Computed values

Calculations on gaseous V(NMe2)3 (name: tris(dimethylamido)vanadium) with ωB97X-D3(BJ) yield a distance from central V to ligand N of 1.867 Å, a smallest angle between two V–N bonds at the same V atom of 115 degrees and a θ_max(N–V–N) of 118 degrees.